Compound & System & Method & Remark & Result \\
\hline
Al-site Sc at the [001] symmetric tilt Σ5 (210) boundary in the L1₂ intermetallic Al3Sc & distance to GB plane 2.9 Å, Al substituted, Γ = 1/1.12 nm⁻² (antisite atoms) & r²SCAN & not checked against measurements & solute binding energy relative to a substitutional site in bulk Al3Sc, negative if bound -0.58 eV \\
Cl on the Sc site at the coincidence interface between Al3Sc(111) and N-terminated TiN(111) & areal solute density 1/0.87 nm⁻², commensurate 1:4 surface cells, θ = 0°, ε(TiN) = -3.4%, -3.4% & PBEsol & not checked against measurements; an idealized interface, with no sites tried inside the TiN & E_seg at the most stable segregation site, relative to a substitutional site in bulk Al3Sc (negative if bound) -0.91 eV \\